Simulation summary

Compound, Space group, Method, Result
Ba3O9VZr2, "C2/m, #12", r2SCAN+U, hole mass mh at 21 degrees from [10−1] 2.9 m_0; mh* along b 4.8 m_0; effective mass of holes in the [101] direction 21 m_0
copper(I) azide (CuN3), "I41/amd, #141", r2SCAN+rVV10, hole eff. mass (ab plane) 1.2 m_0; effective mass of holes in the c direction 0.56 m_0
K3Ag2Zr4F23, P21/c, r2SCAN meta-GGA, hole mass mh at 3 degrees from [101] 26 m_0
CuF5K2, "P4/mmm, #123", r2SCAN meta-GGA, hole eff. mass (ab plane) 32 m_0
Sc2NiPdSb2, Pm, r2SCAN meta-GGA, mh* along b 0.29 m_0; mh* normal to the bc plane 0.37 m_0; effective mass of holes in the c direction 0.74 m_0
C11H12Cl3NO3, "P-1, #2", r2SCAN+rVV10, hole mass mh at 14 degrees from [101] 6.9 m_0; hole eff. mass (18° from bc-plane normal) 11 m_0
BaCl6CrNa, "P312, #149", r2SCAN+U+rVV10, hole eff. mass (ab plane) 11 m_0; effective mass of holes in the c direction 9.2 m_0
arsenic(III) iodide (AsI3), "R-3, #148", r2SCAN+rVV10, hole eff. mass (ab plane) 1.7 m_0; effective mass of holes in the c direction 2.5 m_0
P2Se7, "P-1, #2", r2SCAN+rVV10, mh* (7° from b) 0.58 m_0; mh at 9° to [100] 4.2 m_0; mh at 9° to the (001) plane normal 8.8 m_0
AuKO8Se2, "C2/m, #12", r2SCAN meta-GGA, mh* along b 1.9 m_0; hole eff. mass (11° from bc-plane normal) 21 m_0
CdI4Li2, "I-4, #82", r2SCAN+rVV10, hole eff. mass (ab plane) 1.3 m_0; effective mass of holes in the c direction 1.5 m_0
C8H10O4, "P-1, #2", r2SCAN+rVV10, hole eff. mass (14° from bc-plane normal) 2.4 m_0; hole mass mh at 9 degrees from [01−1] 6.7 m_0; hole mass mh at 11 degrees from [011] 14 m_0
CuCmS2, P21/c, r2SCAN meta-GGA, hole mass mh at 6 degrees from [101] 0.36 m_0; hole mass mh at 9 degrees from [10−1] 1.3 m_0; mh* along b 2.0 m_0
InS3ScZn, "Cmcm, #63", r2SCAN meta-GGA, effective mass of holes in the c direction 0.40 m_0; mh* along b 0.72 m_0; mh* (∥ a) 1.3 m_0
Cu3O4Ra, "Cmmm, #65", r2SCAN meta-GGA, mh* along b 0.49 m_0; mh* (∥ a) 0.70 m_0
BiLiO2, "Ibam, #72", r2SCAN+rVV10, effective mass of holes in the c direction 0.49 m_0; mh* (∥ a) 1.4 m_0; mh* along b 31 m_0